Simulation summary

r2SCAN+U gives FeP2O6 (space group C2/c) a mean Bader basin volume (Fe) of 9.5 Å³, a mean Bader basin volume (P) of 2.8 Å³ and a mean Bader basin volume (O) of 15.6 Å³. r²SCAN gives Ca6Ni2Sn (space group Immm) an electrons per atom (filled shells, Ni 3d) of 9.1, a band centre from the Fermi level (filled shells, Ni 3d) of -1.43 eV, an electrons per atom (filled shells, Sn 5s) of 1.8, a band centre from the Fermi level (filled shells, Sn 5s) of -7.02 eV, an electrons per atom (filled shells, Sn 5p) of 4.3 and a band centre from the Fermi level (filled shells, Sn 5p) of -1.58 eV. r2SCAN shifted to the HSE06 gap predicts that half-Heusler LiCdAs (space group F-43m) has a direct absorption at 589 nm of 12 per μm and an efficiency of an ideal solar cell 0.5 μm thick by direct absorption of 21.7 %. r²SCAN gives the 99Ru Mössbauer spectrum of WCo₂RuP₄ (space group P6̄m2) an isomer shift against Ru metal (Ru) of -0.43 mm/s, a quadrupole coupling (Ru) of -0.27 mm/s, a field gradient Vzz (Ru) of -3.54 ×10²¹ V/m² and a field gradient's asymmetry (Ru) of 0.00.